Computed values

Formula & Case & Theory & Remark & Result \\
\hline
bare TiN(100) & reaction [C5H4N]* + Mo(NtBu)2(NMe2)2 → NMe2* + [C5H4N]Mo(NtBu)2(NMe2)* (Mo(NtBu)2(NMe2)2 = bis(tert-butylimido)bis(dimethylamido)molybdenum) at a full inhibitor layer of pyridine (bound by pyridine → C5H4N* + ½ H2; 4.5 per nm²), less one molecule per cell,, 1.78 nm² cell, gas at 10 Pa & transition-state theory on optB88-vdW//r²SCAN+rVV10 & not checked against measurements; from a constrained structure, not a true saddle; with estimated vibrations & decadic logarithm of the rate coefficient in s⁻¹ for reaction out of the adsorbed state at 250 °C -30.5 \\
Si(100)-(2×1), with one H on each dimer atom & reaction Si-H* + TiI4 → Si-TiI3* + HI, 1.18 nm² cell, gas at 10 Pa & transition-state theory on rev-vdW-DF2//r²SCAN+rVV10 & this method missed its lab check on sticking probabilities; with estimated vibrations & decadic logarithm of the rate coefficient in s⁻¹ for reaction out of the adsorbed state at 250 °C -3.2 \\
W (110), bare & reaction [C8H20NSi]* + Hf(NMe2)4 → NMe2* + [C8H20NSi]Hf(NMe2)3* (Hf(NMe2)4 = tetrakis(dimethylamido)hafnium) at a full inhibitor layer of butyl(dimethylamino)dimethylsilane (bound by SiMe2(nBu)(NMe2) → SiC8H20N* + ½ H2; 2.0 per nm²), less one molecule per cell,, lateral cell area 1.48 nm², under 10 Pa of gas & transition-state theory on optB88-vdW//r²SCAN+rVV10 & not checked against measurements; an unconfirmed saddle; with estimated vibrations & decadic logarithm of the rate coefficient in s⁻¹ for reaction out of the adsorbed state at 250 °C -11.9 \\
methylated amorphous SiO2 (a model of SiOCH), with 2.8 Si-CH3 and 1.4 OH per nm² & reaction BuPO3H2 → O2P(OH)Bu* + H* (by O-H scission, opening one of the surface's Si-O bonds; BuPO3H2 = butylphosphonic acid), 1.45 nm² cell, gas at 10 Pa & transition-state theory on rev-vdW-DF2//r²SCAN+rVV10 & this method missed its lab check on sticking probabilities; a lower path may exist; one patch of a glass that a learned potential made; the slab may have a lower form; with estimated vibrations & decadic logarithm of the rate coefficient in s⁻¹ for reaction out of the adsorbed state at 250 °C -3.3 \\
amorphous Si₃N₄ surface with 4.3 NH₂ nm⁻² and 4.3 NH nm⁻² & reaction RuO4 → RuO4* (in which the surface's Si-N bond parts) at a full inhibitor layer of HCOOH (bound by HCOOH + NH2* → CHO2* + NH3; 4.3 per nm²), less one molecule per cell,, lateral cell area 1.16 nm², under 10 Pa of gas & transition-state theory on HSE06-D3(BJ)//r²SCAN+rVV10 & not checked against measurements; a higher saddle may lie on the way; from a constrained structure, not a true saddle; its edge-sharing tetrahedra may be unusually reactive; one patch of a glass that a learned potential made; the slab has a lower form; with estimated vibrations & decadic logarithm of the rate coefficient in s⁻¹ for reaction out of the adsorbed state at 250 °C -6.7 \\
amorphous HfO2 with 6.7 OH per nm² & reaction [C4H9O3P]H* + Hf(NMe2)4 → [C4H9O3P]Hf(NMe2)3* + HNMe2 (Hf(NMe2)4 = tetrakis(dimethylamido)hafnium) at a full inhibitor layer of butylphosphonic acid (bound by BuPO3H2 + OH* → PC4H10O3* + H2O; 3.3 per nm²), less one molecule per cell,, 1.19 nm² cell, gas at 10 Pa & transition-state theory on rev-vdW-DF2//r²SCAN+rVV10 & not checked against measurements; from a constrained structure, not a true saddle; one patch of a glass that a learned potential made; the top may be a constrained point on the way into the layer; the true top may be higher; with estimated vibrations & decadic logarithm of the rate coefficient in s⁻¹ for reaction out of the adsorbed state at 250 °C 2.9 \\
amorphous Al₂O₃ film surface with an areal OH density of 7.2/nm² & reaction SiH3(nBu) → SiH2(nBu)* + H* (SiH3(nBu) = butylsilane), lateral cell area 1.11 nm², under 10 Pa of gas & transition-state theory on optB88-vdW//r²SCAN+rVV10 & r2SCAN+rVV10 missed its lab check on sticking probabilities; includes a surface proton's move; one patch of a glass that a learned potential made; the slab has a lower form; with estimated vibrations & decadic logarithm of the rate coefficient in s⁻¹ for reaction out of the adsorbed state at 250 °C 1.6 \\
wurtzite CoO(0001) with 5.7 bridging OH per nm² (a model of native cobalt oxide) & reaction [C2H3O2]* + HfCl4 → Cl* + [C2H3O2]HfCl3* at a full inhibitor layer of acetic acid (bound by AcOH + OH* → C2H3O2* + H2O; 5.7 per nm²), less one molecule per cell,, lateral cell area 1.40 nm², under 10 Pa of gas & transition-state theory on rev-vdW-DF2//r²SCAN+rVV10 & not checked against measurements; from a constrained structure, not a true saddle; the constraint may raise the top; this method nearly closes the oxide's gap; with estimated vibrations & decadic logarithm of the rate coefficient in s⁻¹ for reaction out of the adsorbed state at 250 °C -5.7 \\
AlN(0001) with 75% of the surface Al atoms bearing NH₂ and 25% bearing NH₃ & reaction N-H* + Hf(MeCp)2Me(OMe) → N-Hf(MeCp)2Me* + MeOH (with that N pulled off the surface, so that the unit has no bond to the surface; Hf(MeCp)2Me(OMe) = methoxo(methyl)bis(methylcyclopentadienyl)hafnium), lateral cell area 1.00 nm², under 10 Pa of gas & transition-state theory on ωB97M-V//r²SCAN+rVV10 & r2SCAN+rVV10 missed its lab check on sticking probabilities; a higher saddle may lie on the way; the polar slab has an unscreened field; with estimated vibrations & decadic logarithm of the rate coefficient in s⁻¹ for reaction out of the adsorbed state at 250 °C -10.6 \\
Ge(100)-(2×1), with one H on each dimer atom & reaction GeH4 → GeH3* + H*, 1.28 nm² cell, gas at 10 Pa & transition-state theory on rev-vdW-DF2//r²SCAN+rVV10 & this method missed its lab check on sticking probabilities; with estimated vibrations & decadic logarithm of the rate coefficient in s⁻¹ for reaction out of the adsorbed state at 250 °C -3.0 \\
amorphous Ta₂O₅ film surface with an areal OH density of 4.7/nm² & reaction O-[C5H13O2Si]* + MoO2Cl2 → O-MoOCl2(O[C5H13O2Si])* at a full inhibitor layer of trimethoxy(propyl)silane (bound by Si(nPr)(OMe)3 + H* → SiC5H13O2* + CH4O; 1.6 per nm²), lateral cell area 1.27 nm², under 10 Pa of gas & transition-state theory on optB88-vdW//r²SCAN+rVV10 & not checked against measurements; one patch of a glass that a learned potential made; the slab has a lower form; with estimated vibrations & decadic logarithm of the rate coefficient in s⁻¹ for reaction out of the adsorbed state at 400 °C 2.6 \\
hydroxylated monoclinic ZrO2(-111), with 4.5 bridging OH per nm² & reaction [C5H13O2Si]* + Hf(NMe2)4 → NMe2* + [C5H13O2Si]Hf(NMe2)3* (Hf(NMe2)4 = tetrakis(dimethylamido)hafnium) at a full inhibitor layer of trimethoxy(propyl)silane (bound by Si(nPr)(OMe)3 + H* → SiC5H13O2* + CH4O; 2.3 per nm²), 1.33 nm² cell, gas at 10 Pa & transition-state theory on HSE06-D3(BJ)//r²SCAN+rVV10 & not checked against measurements; from a constrained structure, not a true saddle; with estimated vibrations & decadic logarithm of the rate coefficient in s⁻¹ for reaction out of the adsorbed state at 250 °C -32.2 \\
Cu2O(100) with 5.6 bridging OH per nm² (a model of copper's native oxide) & reaction C4H12NSi* + H2O → C4H13NOSi + H* at a full inhibitor layer of bis(dimethylamino)dimethylsilane (bound by SiMe2(NMe2)2 + H* → SiC4H12N* + C2H7N; 1.4 per nm²), 1.43 nm² cell, gas at 10 Pa & transition-state theory on HSE06-D3(BJ)//r²SCAN+rVV10 & r2SCAN+rVV10 missed its lab check on layers' densities and losses; with estimated vibrations & decadic logarithm of the rate coefficient in s⁻¹ for reaction out of the adsorbed state at 250 °C -5.1 \\
Ru (0001), bare & reaction [C6H17N2Si]* + HfCp2Cl2 → Cl* + [C6H17N2Si]Hf(C5H5)2Cl* (HfCp2Cl2 = dichlorobis(cyclopentadienyl)hafnium) at a full inhibitor layer of bis(dimethylamino)dimethylsilane (bound by SiMe2(NMe2)2 → SiC6H17N2* + ½ H2; 1.9 per nm²), lateral cell area 1.57 nm², under 10 Pa of gas & transition-state theory on rev-vdW-DF2//r²SCAN+rVV10 & not checked against measurements; from a constrained structure, not a true saddle; the true top may be higher; with estimated vibrations & decadic logarithm of the rate coefficient in s⁻¹ for reaction out of the adsorbed state at 250 °C -7.2 \\
Cu (111), bare & reaction [C5H4N]* + Ru(dmbd)(CO)3 → [C5H4N]Ru(dmbd)(CO)2* + CO (Ru(dmbd)(CO)3 = tricarbonyl(2,3-dimethylbutadiene)ruthenium) at a full inhibitor layer of pyridine (bound by pyridine → C5H4N* + ½ H2; 4.7 per nm²), less one molecule per cell,, lateral cell area 1.48 nm², under 10 Pa of gas & transition-state theory on optB88-vdW//r²SCAN+rVV10 & not checked against measurements; from a constrained structure, not a true saddle; with estimated vibrations & decadic logarithm of the rate coefficient in s⁻¹ for reaction out of the adsorbed state at 250 °C -26.2 \\
clean (001) surface of C54-type TiSi₂ & reaction Hf(NMe2)4 → C8H23HfN4* + H* (by C-H scission; Hf(NMe2)4 = tetrakis(dimethylamido)hafnium) at a full inhibitor layer of butanethiol (bound by BuSH → C4H9S* + H*; 5.1 per nm²), less one molecule per cell,, lateral cell area 1.57 nm², under 10 Pa of gas & transition-state theory on rev-vdW-DF2//r²SCAN+rVV10 & not checked against measurements; an unconfirmed saddle; the slab has a lower form; with estimated vibrations & decadic logarithm of the rate coefficient in s⁻¹ for reaction out of the adsorbed state at 250 °C -13.6 \\